{"compound": "Zr6Al2P", "space_group": "P-62m", "method": "PBEsol", "density of states N(E) averaged over approximately E_F ± 0.4 eV [states/eV per atom]": 1.011, "polycrystalline shear modulus in the Voigt-Reuss-Hill approximation [GPa]": 57.36, "aggregate Young's modulus Y (VRH) [GPa]": 148.4, "elastic constant C11 [GPa]": 198.8, "elastic constant C12 [GPa]": 74.45, "elastic constant C13 [GPa]": 90.14}
{"compound": "NbWS3Se", "space_group": "P3m1", "method": "r2SCAN", "density of states N(E) averaged over approximately E_F ± 0.4 eV [states/eV per atom]": 0.371}
{"compound": "CuSbF6 (copper(I) hexafluoroantimonate)", "space_group": "Fm-3m", "system": "Sn replacing Sb, substitution level 1/4", "method": "HSE06", "density of states N(E) averaged over approximately E_F ± 0.4 eV [states/eV per atom]": 0.101, "near-E_F spin polarization [%]": -95.11, "net spin magnetic moment per cell [μ_B]": 1, "maximum local spin moment [μ_B]": 0.368}
{"compound": "1T-zirconium ditelluride", "space_group": "P-3m1", "system": "Pb replacing Zr, 25% Pb doping", "method": "LDA", "density of states N(E) averaged over approximately E_F ± 0.4 eV [states/eV per atom]": 0.535}
{"compound": "Sn3Ge6Si", "space_group": "Cm", "method": "HSE06", "density of states N(E) averaged over approximately E_F ± 0.4 eV [states/eV per atom]": 0.014}
{"compound": "MnPt4Zn3", "space_group": "Pmmm", "method": "PBEsol", "density of states N(E) averaged over approximately E_F ± 0.4 eV [states/eV per atom]": 0.290, "near-E_F spin polarization [%]": -0.32, "polycrystalline shear modulus in the Voigt-Reuss-Hill approximation [GPa]": 76.16, "aggregate Young's modulus Y (VRH) [GPa]": 202.8, "frequency of the highest optical mode at Γ in the computed cell [cm-1]": 229.1, "maximum local spin moment [μ_B]": 3.840}
{"compound": "HfSnSe2Te2", "space_group": "P-3m1", "method": "LDA", "density of states N(E) averaged over approximately E_F ± 0.4 eV [states/eV per atom]": 0.208}
{"compound": "CoAlO4", "space_group": "Cmmm", "method": "r²SCAN+rVV10", "density of states N(E) averaged over approximately E_F ± 0.4 eV [states/eV per atom]": 0.309, "near-E_F spin polarization [%]": -91.08, "maximum local spin moment [μ_B]": 0.899}
{"compound": "Zr2Ti3CrN6", "space_group": "Amm2", "system": "neutral N vacancy (site 5 of 6), 24-atom cell", "method": "r2SCAN", "density of states N(E) averaged over approximately E_F ± 0.4 eV [states/eV per atom]": 0.379, "near-E_F spin polarization [%]": -2.68, "net spin magnetic moment per cell [μ_B]": 5.812, "maximum local spin moment [μ_B]": 3.144}
{"compound": "AuAg2Sn", "space_group": "I-4m2", "system": "Cu replacing Au, substitution level 1/8", "method": "HSE06", "density of states N(E) averaged over approximately E_F ± 0.4 eV [states/eV per atom]": 0.207}
{"compound": "Ca3Cu4Ga4", "space_group": "I-42m", "system": "Al substituting for Ga, 1 in 12", "method": "PBEsol", "density of states N(E) averaged over approximately E_F ± 0.4 eV [states/eV per atom]": 0.465}
{"compound": "Ta2Fe3Ga", "space_group": "P6_3/mmc", "system": "Hg replacing Ga, substitution level 1/6", "method": "PBEsol", "density of states N(E) averaged over approximately E_F ± 0.4 eV [states/eV per atom]": 0.879, "near-E_F spin polarization [%]": 8.02, "net spin magnetic moment per cell [μ_B]": 26.17, "maximum local spin moment [μ_B]": 1.562}
{"compound": "rock salt scandium monosulfide", "system": "Cu replacing Sc, substitution level 1/16", "method": "r²SCAN+SOC", "density of states N(E) averaged over approximately E_F ± 0.4 eV [states/eV per atom]": 0.490}
{"compound": "CoAlF6", "space_group": "R-3", "method": "r2SCAN", "remark": "doubtful: the run may have ended in a false, metastable or unconverged electronic or spin state", "density of states N(E) averaged over approximately E_F ± 0.4 eV [states/eV per atom]": 0.346, "near-E_F spin polarization [%]": -100, "maximum local spin moment [μ_B]": 3.229}
{"compound": "Sc4Os7Ge6", "space_group": "Im-3m", "system": "Ti replacing Sc, substitution level 1/8", "method": "PBEsol", "density of states N(E) averaged over approximately E_F ± 0.4 eV [states/eV per atom]": 0.672}
{"compound": "Sc2PAs", "space_group": "P4/mmm", "system": "neutral As-on-P antisite, 32-atom cell", "method": "r2SCAN", "density of states N(E) averaged over approximately E_F ± 0.4 eV [states/eV per atom]": 0.108}
{"compound": "Ti5AuIn4", "space_group": "P4/mmm", "method": "optB88-vdW", "density of states N(E) averaged over approximately E_F ± 0.4 eV [states/eV per atom]": 0.933}
{"compound": "TaNbIn", "space_group": "I4mm", "system": "neutral In monovacancy, periodic cell with 27 atoms", "method": "HSE06", "density of states N(E) averaged over approximately E_F ± 0.4 eV [states/eV per atom]": 0.587}
{"compound": "Mo2Ir3Rh3", "space_group": "P-6m2", "system": "neutral N in an interstitial position, periodic cell with 24 atoms", "method": "AM05", "density of states N(E) averaged over approximately E_F ± 0.4 eV [states/eV per atom]": 0.783}
{"compound": "ordered Ba0.0625Sr0.9375", "space_group": "P4/mmm", "method": "r²SCAN+D3(BJ)-ATM+SOC", "density of states N(E) averaged over approximately E_F ± 0.4 eV [states/eV per atom]": 1.250}
{"compound": "BaPtSi3", "space_group": "I4mm", "system": "Pd replacing Pt, substitution level 1/5", "method": "r²SCAN+rVV10", "density of states N(E) averaged over approximately E_F ± 0.4 eV [states/eV per atom]": 0.310}
{"compound": "Cu2GeTe3 (copper germanium telluride)", "space_group": "Cc", "method": "PBEsol", "density of states N(E) averaged over approximately E_F ± 0.4 eV [states/eV per atom]": 0.257}
{"compound": "SrZn11", "space_group": "I41/amd", "system": "Cd substituting for Zn (site 1 of 3), 1 in 22", "method": "N12", "density of states N(E) averaged over approximately E_F ± 0.4 eV [states/eV per atom]": 0.203}
{"compound": "LaZn2In", "space_group": "Pmma", "method": "PBEsol", "density of states N(E) averaged over approximately E_F ± 0.4 eV [states/eV per atom]": 0.462}